Computed values

* monoclinic HfO2 [No. 14], (Li_i + N_O) complex, charge -1, spin 1/2, on the O site with 4 Hf at a mean 2.20 Å, about C1 symmetry, nucleus: O with 4 Hf at 2.10 to 2.27 Å, 2.22 Å from the atom with the most spin: r²SCAN on HSE06 geometries (remark: this charge is never the stable one; the sign means little, as η is near 1) quadrupole coupling eQVzz/h of ¹⁷O -0.42 MHz